pristine rhodium (111) substrate, Si atom (bonded to 4 Cl) of intact adsorbed SiCl4, adsorbate coverage of 1.01 per nm² / r²SCAN+rVV10 (remark: at best metastable, as a reacted form is lower) / smallest bonded Si–Cl distance 2.02 Å / max. Si-Cl bond distance 2.03 Å / height z (z = 0 at the top heavy atom of the adsorbate-free surface) 3.5 Å
a-SiO2 functionalized with OH at 4.1 groups/nm², Si atom (in a molecule with no bond to the surface; bonded to 3 Cl and Si; one of 2 alike) of intact adsorbed Si2Cl6, adsorbate coverage of 0.69 per nm² / r²SCAN+rVV10 (remark: one small patch, and a learned potential made the glass; the surface is metastable, as it has a lower form) / smallest bonded Si–Cl distance 2.02 Å / max. Si-Cl bond distance 2.04 Å / bonded Si–Si distance 2.33 Å / height z (z = 0 at the top heavy atom of the adsorbate-free surface) 0.4 Å